Simulation summary

LDA predicts that Y3Sc3In2N8 in P2/m (remark: doubtful: it includes the strain energy of another functional's geometry) has a formation energy from the elements of -1.8 eV/atom.

LAK gives Cs2ScI5 in P4/mmm (+1.5% uniaxial strain along [001]) a strain energy per atom of 1.011 meV/atom and a σ (uniaxial, tension positive) of 0.445 GPa.

rev-vdW-DF2 gives Nb3MoSe2Te6 in P3m1 a mean atomic volume of 25 Å³/atom.

optPBE-vdW gives Sc3ZrIr2Rh2 in P4mm an electronic density of states near the Fermi level (within about 0.2 eV) of 0.492 states/eV per atom.

PBEsol gives Ti2P in Pnma an electronic density of states near the Fermi level (within about 0.4 eV) of 0.798 states/eV per atom.

PBEsol predicts that In2BSbAs2 in Imm2 (-0.5% uniaxial strain along [100]) has an electronic density of states near the Fermi level (within about 0.2 eV) of 0.154 states/eV per atom, a strain energy per atom of 0.165 meV/atom and a σ (uniaxial, tension positive) of -0.285 GPa.

SevenNet-0 (machine-learned potential) predicts that ordered Al0.5Ga1.5Si2O7 in P1 (remark: without LO-TO splitting) has a maximum zone-center phonon frequency (no LO-TO splitting) of 1053 1/cm.

PET-OMat-S (machine-learned potential) predicts that Sc2MnFeIr2Al2 in P-4m2 has an elastic stiffness constant C44 of 81.48 GPa, a VRH Poisson's ratio of 0.312, a vL (polycrystal) of 4.967 km/s, a transverse wave speed cT in a polycrystalline solid of 2.598 km/s and a Debye temperature from elastic wave velocities of 350.8 K.

GFN1-xTB (tight binding) gives GeSi5 in P3m1 a mean atomic volume of 22 Å³/atom.

TM gives LaNiPtSn2 in P4/nmm an electronic density of states near the Fermi level (within about 0.2 eV) of 0.569 states/eV per atom.

PBEsol+DMFT gives MnIrZn4 in C2/m (+1% uniaxial strain along [100]) a maximum dynamically screened moment of a d shell in the paramagnetic state of 3.335 Bohr magnetons and a largest instantaneous d-shell magnetic moment of 3.485 Bohr magnetons.

HSE06 predicts that CdZn6Se7 in R3m (+0.75% biaxial strain in the (0001) plane) has a computed E_gap of 1.9 eV.

r2SCAN predicts that Y2Co3RuGe4 in P-4m2 (remark: doubtful) has a total magnetic moment per atom of 0.1 μB per atom.

rev-vdW-DF2 predicts that 2H-WTe2 in P63/mmc (at 2 GPa) has a computed E_gap of 0.7 eV. In experiments on WTe2 (1T', 6-layer polytype), the band gap is 0.06 eV (quantum spin Hall monolayer on bilayer graphene/6H-SiC, scanning tunneling spectroscopy).

HSE06 gives Ca2BiNbO6 in C2/m (uniaxially strained by -1% along [010]) a conduction-band effective mass of 0.48 m0.

PBEsol gives NiPtAu2Ag4 in Pm (biaxially strained by +3% in the (001) plane) a mean atomic volume of 16 Å³/atom.

PBEsol predicts that Ga3B4As4Sb3 in R3m has an electronic density of states near the Fermi level (within about 0.4 eV) of 0.324 states/eV per atom.

r2SCAN predicts that LuCrO4 in I41/amd (in the ferromagnetic phase) has a total magnetic moment per atom of 0.2 μB per atom.

LDA predicts that ordered In0.625Ga0.375Te in Pm has a mean atomic volume of 27 Å³/atom.

HSE06 gives ScRu2Co in P4/mmm (remark: doubtful: it includes the strain energy of another functional's geometry) a formation energy from the elements of -0.1 eV/atom.

TASK predicts that CdMnTe2 in Cm has a total magnetic moment per atom of 0.0 μB per atom.

MGGAC gives ScInS2 in P63/mmc (biaxially strained by -1% in the (10-10) plane) a conduction-band effective mass of 0.40 m0.

r2SCAN predicts that Ti3TaTl2C2 in P3m1 has a formation energy from the elements of -0.6 eV/atom.

HSE06 predicts that Sc3Pt2In in P4/mmm has a computed E_gap of 0.0 eV.